Relaxed structures from a DFT study of Ru(cod)(CO)3 adsorbed on Ru(0001) precovered with 1.3 cod per nm²

They can include metastable forms and reference structures, such as a clean host or a free molecule. Learned potentials proposed many of the starting structures, and made any amorphous part.

A slab (C27H36O3Ru101), relaxed in rev-vdW-DF2 with the first 50 atoms held:
167
Lattice="13.5531 0 0 -6.7765 11.7373 0 0 0 25" pbc="T T F"
Ru 0 1.565 6
Ru 2.711 1.565 6
Ru 5.421 1.565 6
Ru 8.132 1.565 6
Ru 10.842 1.565 6
Ru -1.355 3.912 6
Ru 1.355 3.912 6
Ru 4.066 3.912 6
Ru 6.777 3.912 6
Ru 9.487 3.912 6
Ru -2.711 6.26 6
Ru 0 6.26 6
Ru 2.711 6.26 6
Ru 5.421 6.26 6
Ru 8.132 6.26 6
Ru -4.066 8.607 6
Ru -1.355 8.607 6
Ru 1.355 8.607 6
Ru 4.066 8.607 6
Ru 6.776 8.607 6
Ru -5.421 10.955 6
Ru -2.711 10.955 6
Ru 0 10.955 6
Ru 2.711 10.955 6
Ru 5.421 10.955 6
Ru 1.355 0.782 8.138
Ru 4.066 0.782 8.138
Ru 6.777 0.782 8.138
Ru 9.487 0.782 8.138
Ru 12.198 0.782 8.138
Ru 0 3.13 8.138
Ru 2.711 3.13 8.138
Ru 5.421 3.13 8.138
Ru 8.132 3.13 8.138
Ru 10.843 3.13 8.138
Ru -1.355 5.477 8.138
Ru 1.355 5.477 8.138
Ru 4.066 5.477 8.138
Ru 6.777 5.477 8.138
Ru 9.487 5.477 8.138
Ru -2.711 7.825 8.138
Ru 0 7.825 8.138
Ru 2.711 7.825 8.138
Ru 5.421 7.825 8.138
Ru 8.132 7.825 8.138
Ru -4.066 10.172 8.138
Ru -1.355 10.172 8.138
Ru 1.355 10.172 8.138
Ru 4.066 10.172 8.138
Ru 6.777 10.172 8.138
Ru 4.068 3.904 10.233
Ru 0.001 1.581 10.278
Ru 2.712 1.552 10.272
Ru 5.418 1.563 10.26
Ru 8.135 1.573 10.264
Ru 10.849 1.587 10.263
Ru -1.367 3.901 10.273
Ru 1.358 3.916 10.264
Ru 6.778 3.911 10.274
Ru 9.512 3.902 10.261
Ru -2.707 6.249 10.274
Ru 0.023 6.265 10.255
Ru 2.735 6.269 10.279
Ru 5.408 6.266 10.266
Ru 8.138 6.268 10.276
Ru -4.063 8.629 10.271
Ru -1.363 8.607 10.256
Ru 1.345 8.605 10.268
Ru 4.064 8.598 10.254
Ru 6.773 8.595 10.287
Ru -5.4 10.946 10.265
Ru -2.731 10.948 10.255
Ru 2.713 10.936 10.278
Ru 0.006 10.954 10.251
Ru 5.429 10.96 10.273
Ru 4.089 0.84 12.317
Ru 6.776 0.803 12.302
Ru 9.432 0.788 12.34
Ru 12.219 0.82 12.344
Ru 0.079 3.129 12.327
Ru 5.414 3.095 12.31
Ru 8.08 3.099 12.309
Ru 2.714 3.152 12.316
Ru 6.828 5.45 12.348
Ru -1.32 5.494 12.347
Ru 1.401 5.466 12.334
Ru 9.491 5.46 12.345
Ru 8.136 7.796 12.314
Ru -1.357 10.213 12.325
Ru 4.109 10.194 12.331
Ru 6.794 10.153 12.333
Ru 1.397 0.814 12.363
Ru 4.058 5.452 12.369
Ru -2.712 7.825 12.353
Ru -0.033 7.79 12.362
Ru 1.305 10.242 12.361
Ru 5.45 7.78 12.543
Ru 2.669 7.85 12.514
Ru 10.853 3.119 12.824
Ru -4.054 10.171 12.834
C 1.204 8.596 13.789
C 4.035 8.646 13.952
C 5.745 6.254 14.071
H 1.121 0.635 14.232
H 9.617 0.58 14.18
H 11.902 0.639 14.209
H -1.504 5.591 14.207
H 9.748 5.556 14.241
H -1.291 10.012 14.187
H 6.746 10.386 14.193
C 10.022 1.676 14.32
C -1.921 4.505 14.341
H -2.44 8.056 14.251
C -2.433 10.198 14.336
C 11.469 1.701 14.394
C 10.182 4.496 14.409
C -3.157 8.944 14.425
C -5.663 10.215 14.35
C -4.943 11.471 14.403
O 6.773 5.702 14.525
O 4.099 9.812 14.452
Ru 3.981 6.754 14.687
H 4.819 0.441 14.938
H 8.078 2.257 14.95
H 2.277 4.573 14.928
H 0.017 3.901 14.965
H 7.418 8.258 15.026
O 1.007 8.828 14.961
C 9.111 2.353 15.33
C -1.015 3.816 15.35
H 4.568 4.159 15.288
C -2.56 11.339 15.331
C 8.027 9.105 15.381
C 2.774 0.077 15.555
C 12.202 2.336 15.573
C 9.429 3.838 15.563
C -4.082 8.633 15.597
H 2.775 1.17 15.695
H 8.487 4.384 15.725
C 2.757 5.182 15.706
H -0.418 1.78 15.759
H -4.084 7.546 15.777
C 4.12 4.912 15.948
H 0.957 6.241 16.101
H 9.139 1.791 16.286
H -1.031 4.372 16.308
H 5.43 8.438 16.309
H 3.066 8.749 16.302
H 7.575 9.431 16.339
H -2.087 11.045 16.289
H 11.581 2.205 16.476
H 10.032 3.968 16.479
H -3.65 9.095 16.503
H -4.418 11.377 16.48
C 4.822 7.569 16.579
C 3.427 7.768 16.616
C 1.804 5.834 16.678
H 6.566 6.404 16.942
C 4.852 5.122 17.265
H 5.61 4.329 17.369
H 1.379 5.073 17.365
C 5.549 6.495 17.354
C 2.454 6.981 17.47
H 1.665 7.665 17.82
H 4.154 4.985 18.104
H 2.955 6.598 18.372
H 5.668 6.803 18.412

A slab (C27H36O3Ru101), relaxed in rev-vdW-DF2 with the first 50 atoms held:
167
Lattice="13.5531 0 0 -6.7765 11.7373 0 0 0 25" pbc="T T F"
Ru 0 1.565 6
Ru 2.711 1.565 6
Ru 5.421 1.565 6
Ru 8.132 1.565 6
Ru 10.842 1.565 6
Ru -1.355 3.912 6
Ru 1.355 3.912 6
Ru 4.066 3.912 6
Ru 6.777 3.912 6
Ru 9.487 3.912 6
Ru -2.711 6.26 6
Ru 0 6.26 6
Ru 2.711 6.26 6
Ru 5.421 6.26 6
Ru 8.132 6.26 6
Ru -4.066 8.607 6
Ru -1.355 8.607 6
Ru 1.355 8.607 6
Ru 4.066 8.607 6
Ru 6.776 8.607 6
Ru -5.421 10.955 6
Ru -2.711 10.955 6
Ru 0 10.955 6
Ru 2.711 10.955 6
Ru 5.421 10.955 6
Ru 1.355 0.782 8.138
Ru 4.066 0.782 8.138
Ru 6.777 0.782 8.138
Ru 9.487 0.782 8.138
Ru 12.198 0.782 8.138
Ru 0 3.13 8.138
Ru 2.711 3.13 8.138
Ru 5.421 3.13 8.138
Ru 8.132 3.13 8.138
Ru 10.843 3.13 8.138
Ru -1.355 5.477 8.138
Ru 1.355 5.477 8.138
Ru 4.066 5.477 8.138
Ru 6.777 5.477 8.138
Ru 9.487 5.477 8.138
Ru -2.711 7.825 8.138
Ru 0 7.825 8.138
Ru 2.711 7.825 8.138
Ru 5.421 7.825 8.138
Ru 8.132 7.825 8.138
Ru -4.066 10.172 8.138
Ru -1.355 10.172 8.138
Ru 1.355 10.172 8.138
Ru 4.066 10.172 8.138
Ru 6.777 10.172 8.138
Ru -0.007 1.576 10.263
Ru 2.71 1.56 10.274
Ru 5.414 1.561 10.275
Ru 8.131 1.562 10.25
Ru 10.844 1.571 10.262
Ru -1.377 3.918 10.263
Ru 1.38 3.905 10.277
Ru 4.059 3.9 10.277
Ru 6.779 3.931 10.267
Ru 9.49 3.926 10.266
Ru -2.73 6.244 10.257
Ru 8.145 6.244 10.269
Ru 0.011 6.261 10.258
Ru 2.714 6.285 10.276
Ru 5.425 6.264 10.268
Ru -4.064 8.608 10.275
Ru -1.345 8.607 10.257
Ru 1.378 8.601 10.259
Ru 4.05 8.601 10.259
Ru 6.785 8.621 10.269
Ru 2.721 10.948 10.276
Ru -5.41 10.959 10.257
Ru -2.712 10.951 10.256
Ru -0.004 10.974 10.272
Ru 5.43 10.959 10.274
Ru 6.848 0.777 12.317
Ru 9.497 0.766 12.313
Ru 12.188 0.76 12.326
Ru 5.424 3.145 12.35
Ru 8.102 3.137 12.341
Ru -0.022 3.158 12.339
Ru -1.323 5.482 12.291
Ru 1.322 5.471 12.304
Ru 6.74 5.479 12.308
Ru -2.679 7.806 12.32
Ru 0.016 7.797 12.344
Ru 5.436 7.842 12.342
Ru -1.303 10.141 12.342
Ru 4.095 10.238 12.324
Ru 6.812 10.201 12.321
Ru 1.289 0.76 12.357
Ru 10.855 3.132 12.37
Ru 4.087 5.49 12.353
Ru 8.111 7.847 12.362
Ru -4.075 10.159 12.387
Ru 1.39 10.214 12.374
Ru 4.083 0.763 12.53
Ru 2.673 3.119 12.493
Ru 9.489 5.492 12.822
Ru 2.72 7.828 12.831
C -2.651 10.852 13.774
C 4.233 2.133 14.061
C 1.393 3.004 14.114
H 8.247 2.949 14.17
H 10.531 2.972 14.223
H 5.494 7.668 14.184
H -2.849 7.93 14.196
H -0.028 8.09 14.183
H 1.101 10.048 14.232
C 8.663 4.051 14.31
H 4.304 5.709 14.272
C -3.264 6.854 14.343
C 1.12 7.894 14.344
C 4.342 7.866 14.33
H 8.435 7.934 14.264
C 10.11 4.048 14.391
C 3.616 6.616 14.439
C 8.842 6.866 14.424
C 1.836 9.153 14.388
O 5.181 2.791 14.545
O 0.419 3.662 14.532
Ru 2.425 1.45 14.686
H 6.72 4.661 14.917
H -1.332 6.198 14.899
H 4.825 9.855 14.911
O -2.392 10.545 14.924
H -5.906 10.872 14.869
H 0.663 5.936 15.044
H -0.257 1.216 15.12
C 7.747 4.731 15.316
C -2.347 6.149 15.326
C 4.221 9.02 15.313
C 1.251 6.8 15.39
C 2.779 9.5 15.535
C -2.702 4.678 15.567
C 8.097 6.201 15.577
C 2.694 6.334 15.619
H -1.775 4.111 15.749
H 2.782 10.593 15.668
C -5.558 11.528 15.679
C 0.543 1.01 15.843
H 2.692 5.253 15.818
H 7.17 6.763 15.774
H 7.735 4.152 16.262
H -2.308 6.713 16.28
H 0.788 7.133 16.341
H 4.692 8.74 16.277
H -4.195 10.032 16.324
H 4.498 1.183 16.421
H 3.471 3.336 16.386
H 10.227 4.565 16.47
H 8.715 6.304 16.486
H 3.127 6.815 16.514
H 2.363 9.071 16.464
C 2.817 2.487 16.615
C 3.433 1.218 16.666
C -4.783 10.843 16.774
H 1.16 3.786 16.933
C 0.443 1.757 17.162
H -0.546 2.238 17.219
C 1.536 2.832 17.335
C 2.943 0.062 17.524
H -5.492 10.367 17.483
H -2.957 11.231 17.87
H 0.48 1.035 17.993
H 2.455 0.46 18.429
H 1.739 3.009 18.41

A slab (C27H36O3Ru101), relaxed in rev-vdW-DF2 with the first 50 atoms held:
167
Lattice="13.5531 0 0 -6.7765 11.7373 0 0 0 25" pbc="T T F"
Ru 0 1.565 6
Ru 2.711 1.565 6
Ru 5.421 1.565 6
Ru 8.132 1.565 6
Ru 10.842 1.565 6
Ru -1.355 3.912 6
Ru 1.355 3.912 6
Ru 4.066 3.912 6
Ru 6.777 3.912 6
Ru 9.487 3.912 6
Ru -2.711 6.26 6
Ru 0 6.26 6
Ru 2.711 6.26 6
Ru 5.421 6.26 6
Ru 8.132 6.26 6
Ru -4.066 8.607 6
Ru -1.355 8.607 6
Ru 1.355 8.607 6
Ru 4.066 8.607 6
Ru 6.776 8.607 6
Ru -5.421 10.955 6
Ru -2.711 10.955 6
Ru 0 10.955 6
Ru 2.711 10.955 6
Ru 5.421 10.955 6
Ru 1.355 0.782 8.138
Ru 4.066 0.782 8.138
Ru 6.777 0.782 8.138
Ru 9.487 0.782 8.138
Ru 12.198 0.782 8.138
Ru 0 3.13 8.138
Ru 2.711 3.13 8.138
Ru 5.421 3.13 8.138
Ru 8.132 3.13 8.138
Ru 10.843 3.13 8.138
Ru -1.355 5.477 8.138
Ru 1.355 5.477 8.138
Ru 4.066 5.477 8.138
Ru 6.777 5.477 8.138
Ru 9.487 5.477 8.138
Ru -2.711 7.825 8.138
Ru 0 7.825 8.138
Ru 2.711 7.825 8.138
Ru 5.421 7.825 8.138
Ru 8.132 7.825 8.138
Ru -4.066 10.172 8.138
Ru -1.355 10.172 8.138
Ru 1.355 10.172 8.138
Ru 4.066 10.172 8.138
Ru 6.777 10.172 8.138
Ru 2.705 1.545 10.244
Ru 4.057 3.88 10.249
Ru 5.41 1.546 10.268
Ru -0.014 1.569 10.281
Ru 8.126 1.568 10.274
Ru 10.842 1.591 10.258
Ru -1.364 3.903 10.276
Ru 1.36 3.914 10.269
Ru 6.772 3.916 10.278
Ru 9.51 3.897 10.261
Ru 0.021 6.247 10.281
Ru -2.713 6.254 10.278
Ru 2.719 6.26 10.263
Ru 5.413 6.272 10.269
Ru 8.127 6.257 10.28
Ru -4.072 8.619 10.276
Ru -1.365 8.599 10.263
Ru 1.336 8.615 10.262
Ru 4.077 8.594 10.255
Ru 6.747 8.593 10.281
Ru -5.41 10.946 10.261
Ru 2.717 10.941 10.273
Ru -2.713 10.963 10.276
Ru 0.004 10.962 10.261
Ru 5.426 10.957 10.277
Ru 1.337 0.758 12.318
Ru 6.783 0.782 12.309
Ru 9.47 0.77 12.339
Ru 12.241 0.767 12.312
Ru 2.697 3.128 12.323
Ru 5.445 3.113 12.294
Ru -1.398 5.491 12.345
Ru 9.482 5.521 12.31
Ru -2.753 7.816 12.326
Ru -0.029 7.809 12.343
Ru 8.119 7.787 12.318
Ru -1.32 10.181 12.317
Ru 1.344 10.219 12.301
Ru 4.086 10.209 12.347
Ru 6.769 10.19 12.316
Ru 0.005 3.103 12.368
Ru 8.118 3.124 12.353
Ru 4.082 5.38 12.37
Ru 6.815 5.463 12.358
Ru 2.66 7.877 12.403
Ru 4.09 0.776 12.488
Ru 1.467 5.497 12.453
Ru -4.072 10.129 12.452
Ru 5.415 7.815 12.583
Ru 10.848 3.12 12.836
C 5.347 6.062 13.916
C 1.414 6.937 13.924
C 3.937 8.662 13.904
H 9.277 0.843 14.194
H 8.171 2.831 14.238
H -1.137 5.436 14.192
H -0.879 9.972 14.171
H 1.075 0.816 14.336
C 10.024 1.738 14.337
H -0.047 3.425 14.255
C -1.886 4.547 14.337
H -2.95 8.311 14.319
C -3.058 9.442 14.292
C 3.213 1.319 14.421
H 3.086 2.429 14.447
C 9.307 3.001 14.403
C -1.186 3.282 14.427
O 6.34 5.529 14.489
O 0.473 7.476 14.55
O 3.941 9.8 14.466
C 4.576 0.922 14.626
C -4.421 9.829 14.576
Ru 3.527 6.763 14.665
H -5.092 8.961 14.687
H 5.262 1.772 14.752
H 11.545 0.371 14.927
C -1.796 10.055 14.867
C 1.976 0.676 15.016
H -3.354 5.949 14.97
H 1.98 4.507 15.116
C 11.072 1.281 15.337
H 4.326 4.218 15.347
C 10.62 4.999 15.344
C -4.84 10.96 15.5
C -1.754 11.466 15.457
C 12.143 2.342 15.61
C 9.475 3.994 15.551
H -1.423 9.349 15.637
H 8.53 4.547 15.671
H -0.693 11.637 15.712
H -5.894 10.77 15.768
H 1.68 1.313 15.877
H -0.465 1.843 15.868
C 2.478 5.134 15.866
C 3.861 4.96 16.003
H 4.942 8.572 16.165
H 2.566 8.773 16.217
H 10.581 0.963 16.279
H -2.44 5.237 16.309
H 0.59 5.913 16.445
H -4.277 10.876 16.447
H -2.293 11.476 16.422
H -1.68 2.955 16.488
H 9.624 3.418 16.482
C 4.386 7.678 16.463
C 2.974 7.808 16.534
H 6.214 6.662 16.814
C 1.566 5.716 16.915
C 4.624 5.28 17.277
C 5.212 6.699 17.268
H 5.439 4.548 17.392
C 2.107 7.028 17.512
H 1.385 4.963 17.709
H 1.259 7.659 17.817
H 3.957 5.139 18.143
H 5.348 7.078 18.301
H 2.683 6.826 18.43

A slab (C27H36O3Ru101), relaxed in rev-vdW-DF2 with the first 50 atoms held:
167
Lattice="13.5531 0 0 -6.7765 11.7373 0 0 0 25" pbc="T T F"
Ru 0 1.565 6
Ru 2.711 1.565 6
Ru 5.421 1.565 6
Ru 8.132 1.565 6
Ru 10.842 1.565 6
Ru -1.355 3.912 6
Ru 1.355 3.912 6
Ru 4.066 3.912 6
Ru 6.777 3.912 6
Ru 9.487 3.912 6
Ru -2.711 6.26 6
Ru 0 6.26 6
Ru 2.711 6.26 6
Ru 5.421 6.26 6
Ru 8.132 6.26 6
Ru -4.066 8.607 6
Ru -1.355 8.607 6
Ru 1.355 8.607 6
Ru 4.066 8.607 6
Ru 6.776 8.607 6
Ru -5.421 10.955 6
Ru -2.711 10.955 6
Ru 0 10.955 6
Ru 2.711 10.955 6
Ru 5.421 10.955 6
Ru 1.355 0.782 8.138
Ru 4.066 0.782 8.138
Ru 6.777 0.782 8.138
Ru 9.487 0.782 8.138
Ru 12.198 0.782 8.138
Ru 0 3.13 8.138
Ru 2.711 3.13 8.138
Ru 5.421 3.13 8.138
Ru 8.132 3.13 8.138
Ru 10.843 3.13 8.138
Ru -1.355 5.477 8.138
Ru 1.355 5.477 8.138
Ru 4.066 5.477 8.138
Ru 6.777 5.477 8.138
Ru 9.487 5.477 8.138
Ru -2.711 7.825 8.138
Ru 0 7.825 8.138
Ru 2.711 7.825 8.138
Ru 5.421 7.825 8.138
Ru 8.132 7.825 8.138
Ru -4.066 10.172 8.138
Ru -1.355 10.172 8.138
Ru 1.355 10.172 8.138
Ru 4.066 10.172 8.138
Ru 6.777 10.172 8.138
Ru 5.423 6.281 10.248
Ru 5.431 1.527 10.271
Ru -0.004 1.591 10.26
Ru 2.724 1.559 10.293
Ru 8.125 1.554 10.257
Ru 10.845 1.576 10.271
Ru -1.341 3.905 10.258
Ru 1.329 3.906 10.269
Ru 4.059 3.907 10.256
Ru 6.783 3.914 10.261
Ru 9.492 3.917 10.264
Ru -2.721 6.265 10.255
Ru 0.006 6.252 10.268
Ru 2.715 6.264 10.274
Ru 8.12 6.261 10.275
Ru -4.055 8.602 10.28
Ru -1.356 8.612 10.279
Ru 1.347 8.607 10.268
Ru 4.085 8.594 10.274
Ru 6.756 8.597 10.26
Ru -5.424 10.955 10.261
Ru -2.699 10.96 10.256
Ru -0.024 10.974 10.298
Ru 2.709 10.958 10.266
Ru 5.41 10.953 10.268
Ru 1.356 0.794 12.324
Ru 9.478 0.781 12.319
Ru 2.738 3.149 12.304
Ru 8.171 3.147 12.313
Ru 10.78 3.12 12.318
Ru 5.421 3.181 12.304
Ru 6.831 5.444 12.312
Ru 4.073 5.467 12.326
Ru 9.468 5.47 12.313
Ru -2.708 7.773 12.322
Ru 0.009 7.801 12.304
Ru 2.71 7.819 12.338
Ru -4.105 10.159 12.326
Ru 4.051 10.236 12.31
Ru 6.739 10.176 12.319
Ru 12.149 0.813 12.353
Ru -1.385 5.495 12.356
Ru 1.359 5.465 12.357
Ru 8.148 7.77 12.361
Ru 1.413 10.142 12.352
Ru 4.031 0.805 12.549
Ru 6.821 0.811 12.483
Ru -1.339 10.072 12.547
Ru 0.011 3.122 12.831
Ru 5.426 7.836 12.825
C 5.329 1.768 13.899
C -2.88 10.895 13.92
C 0.075 10.355 14.05
H 1.173 0.641 14.185
H 12.435 0.67 14.224
H 3.928 5.504 14.181
H -1.217 5.643 14.2
H 1.05 5.574 14.249
H 8.151 8.15 14.229
H 7 10.117 14.159
C 0.763 1.719 14.349
C -0.828 4.539 14.329
C 4.66 6.411 14.324
H 2.806 7.512 14.263
C 6.272 9.211 14.326
C -0.685 1.729 14.402
O 5.24 2.937 14.402
C 0.621 4.513 14.419
C 3.932 7.661 14.432
C 7.017 7.97 14.391
O -3.892 10.324 14.445
O 1.072 9.734 14.486
Ru -1.207 11.682 14.81
H 10.768 3.963 14.928
H 6.194 5.038 14.87
H 2.703 2.271 15.026
H 4.779 10.577 14.979
C -1.757 3.861 15.323
C 5.738 5.951 15.293
C 1.663 2.381 15.38
C 5.245 9.65 15.359
C 6.837 6.99 15.546
H 8.199 0.107 15.63
H 7.057 2.151 15.646
C 12.105 2.375 15.553
C 1.349 3.868 15.597
C 4.136 8.617 15.603
H 11.158 1.831 15.699
H 7.79 6.467 15.715
H 2.291 4.411 15.779
H 3.189 9.144 15.795
H -2.362 9.496 15.997
H 5.272 5.63 16.248
C 7.31 0.143 16.267
C 6.616 1.358 16.257
H 1.604 1.823 16.337
H -1.741 4.418 16.282
H 5.754 9.918 16.307
H -3.47 11.569 16.356
H -0.859 2.236 16.478
H 0.731 4.01 16.501
H 6.63 7.571 16.462
H 4.354 8.016 16.503
C -1.775 10.286 16.476
H -0.138 8.952 16.671
C -2.435 11.512 16.704
H 5.063 2.658 16.867
C -0.566 9.795 17.235
C 5.658 1.847 17.315
C 0.513 10.874 17.408
H 1.502 10.392 17.466
C 4.716 0.744 17.814
H 3.797 1.201 18.214
H 6.222 2.303 18.153
H -0.875 9.385 18.218
H 0.38 11.412 18.36
H 5.167 0.191 18.652

A slab (C27H36O3Ru101), relaxed in rev-vdW-DF2 with the first 50 atoms held:
167
Lattice="13.5531 0 0 -6.7765 11.7373 0 0 0 30" pbc="T T F"
Ru 0 1.565 6
Ru 2.711 1.565 6
Ru 5.421 1.565 6
Ru 8.132 1.565 6
Ru 10.842 1.565 6
Ru -1.355 3.912 6
Ru 1.355 3.912 6
Ru 4.066 3.912 6
Ru 6.777 3.912 6
Ru 9.487 3.912 6
Ru -2.711 6.26 6
Ru 0 6.26 6
Ru 2.711 6.26 6
Ru 5.421 6.26 6
Ru 8.132 6.26 6
Ru -4.066 8.607 6
Ru -1.355 8.607 6
Ru 1.355 8.607 6
Ru 4.066 8.607 6
Ru 6.776 8.607 6
Ru -5.421 10.955 6
Ru -2.711 10.955 6
Ru 0 10.955 6
Ru 2.711 10.955 6
Ru 5.421 10.955 6
Ru 1.355 0.782 8.138
Ru 4.066 0.782 8.138
Ru 6.777 0.782 8.138
Ru 9.487 0.782 8.138
Ru 12.198 0.782 8.138
Ru 0 3.13 8.138
Ru 2.711 3.13 8.138
Ru 5.421 3.13 8.138
Ru 8.132 3.13 8.138
Ru 10.843 3.13 8.138
Ru -1.355 5.477 8.138
Ru 1.355 5.477 8.138
Ru 4.066 5.477 8.138
Ru 6.777 5.477 8.138
Ru 9.487 5.477 8.138
Ru -2.711 7.825 8.138
Ru 0 7.825 8.138
Ru 2.711 7.825 8.138
Ru 5.421 7.825 8.138
Ru 8.132 7.825 8.138
Ru -4.066 10.172 8.138
Ru -1.355 10.172 8.138
Ru 1.355 10.172 8.138
Ru 4.066 10.172 8.138
Ru 6.777 10.172 8.138
Ru 0.019 1.553 10.256
Ru 2.694 1.551 10.262
Ru 5.427 1.565 10.266
Ru 8.127 1.581 10.283
Ru 10.821 1.569 10.263
Ru -1.354 3.912 10.262
Ru 1.347 3.897 10.282
Ru 4.047 3.919 10.273
Ru 6.791 3.9 10.264
Ru 9.468 3.909 10.263
Ru -2.714 6.258 10.27
Ru -0.004 6.262 10.27
Ru 2.71 6.267 10.267
Ru 5.409 6.26 10.28
Ru 8.127 6.251 10.28
Ru -4.069 8.609 10.264
Ru -1.356 8.606 10.277
Ru 1.354 8.604 10.277
Ru 4.064 8.612 10.267
Ru 6.777 8.602 10.272
Ru 0 10.946 10.271
Ru 5.426 10.947 10.264
Ru -5.427 10.976 10.273
Ru -2.715 10.951 10.261
Ru 2.709 10.954 10.269
Ru 4.077 0.725 12.338
Ru 9.527 0.721 12.322
Ru 12.189 0.777 12.333
Ru 10.839 3.11 12.342
Ru -0.032 3.191 12.322
Ru 5.424 3.173 12.334
Ru -1.312 5.484 12.324
Ru 1.345 5.486 12.329
Ru 4.032 5.501 12.33
Ru 6.746 5.537 12.328
Ru -2.724 7.833 12.331
Ru -0.009 7.819 12.339
Ru 2.719 7.827 12.338
Ru 5.431 7.813 12.331
Ru 8.131 7.823 12.327
Ru -4.023 10.11 12.326
Ru -1.334 10.147 12.322
Ru 1.364 10.153 12.337
Ru 4.034 10.166 12.324
Ru 6.782 0.752 12.362
Ru 2.679 3.167 12.366
Ru 9.455 5.513 12.377
Ru 6.786 10.137 12.371
Ru 1.363 0.776 12.825
Ru 8.126 3.127 12.83
H 12.171 0.561 14.187
H 4.148 0.96 14.163
H 2.966 2.947 14.237
H 5.386 2.983 14.182
H 10.905 3.368 14.165
H 9.772 5.327 14.23
C -0.239 0.771 14.331
C 2.99 0.783 14.315
H 6.561 1.001 14.271
C 6.534 3.161 14.335
C 9.749 3.171 14.322
H 6.549 10.357 14.252
C 7.252 1.905 14.436
C 2.268 2.037 14.402
C 9.038 4.432 14.388
C -6.288 11.255 14.406
H -0.676 2.763 14.943
H 6.063 5.148 14.933
H -3.309 10.546 14.94
H 10.202 1.197 14.967
C -0.105 1.903 15.336
C 6.662 4.306 15.328
C -3.904 11.392 15.329
C 9.629 2.059 15.353
C 8.108 4.776 15.547
C 8.185 1.608 15.605
C 1.343 2.35 15.575
C -5.348 10.928 15.563
H 8.113 5.867 15.689
H -5.353 9.839 15.724
H 8.173 0.525 15.805
H 1.357 3.435 15.758
H -0.591 1.619 16.292
H 10.12 2.364 16.298
H 6.193 4.021 16.291
H -3.424 11.691 16.283
H 1.756 1.871 16.48
H 7.774 2.095 16.506
H 8.527 4.335 16.469
H -5.761 11.383 16.481
O -0.433 6.17 18.039
O 0.17 10.544 18.45
H 2.713 6.894 18.761
C -0.08 6.901 18.859
C 0.352 9.61 19.108
H 4.509 8.225 19.424
C 2.647 7.22 19.803
H 3.291 10.173 19.769
H 1.591 5.406 20.242
Ru 0.594 8.04 20.204
C 3.788 8.129 20.25
C 1.96 6.336 20.687
C 3.324 9.533 20.664
H 4.341 7.643 21.07
C -1.018 7.879 21.24
C 1.955 9.567 21.303
H 1.45 10.536 21.257
H 4.054 10.007 21.351
O -1.996 7.788 21.853
C 2.216 6.216 22.173
C 1.487 8.666 22.26
H 3.118 5.599 22.361
H 1.372 5.663 22.613
C 2.341 7.572 22.881
H 3.389 7.908 22.893
H 0.641 9.004 22.862
H 2.047 7.462 23.936
